Simulation summary

- Sc3BBi (space group Pm-3m): r2SCAN formation enthalpy -0.7 eV/atom
- AuCrSe₂ (space group R3̄m, no. 166): r²SCAN+rVV10 formation enthalpy -0.5 eV/atom
- Ba₃PBr₃ (space group Pm3̄m, no. 221), temperature: 300: PET-OMAD, anharmonic (SCPH) (on a structure that the potential relaxed and DFT didn't) static frequency of the softest supercell mode at 300 K from SCPH with an MLIP 19 cm⁻¹, static-limit frequency of the lowest-lying mode that doubles the unit cell, from SCPH at 300 K with a machine-learned force field 19 cm⁻¹, static SCPH frequency of the lowest zone-center optical mode (when polar) at 300 K using an MLIP 28 cm⁻¹, degree of anharmonicity σ at 300 K from SCPH with a machine-learning potential 0.31, F_vib(300 K, SCPH, MLIP) -75.3 meV per atom, dynamical stabilization temperature (SCPH, machine-learned potential) 0.0 K
- MgBeTe2 (space group I-42d): r²SCAN+rVV10 conduction-band effective mass 0.38 mₑ
- Na₅PbH (space group C2/m, no. 12): r2SCAN formation enthalpy -0.2 eV/atom
- Ga₂SbP (space group I4̄2d, no. 122): HSE06 net spin moment 0.0 μ_B/atom
- Na₂CdSiS₄ (space group I4̄, no. 82): r2SCAN net spin moment 0.0 μ_B/atom
- CaCo₂PtO₆ (space group Cmmm, no. 65): r2SCAN formation enthalpy -1.5 eV/atom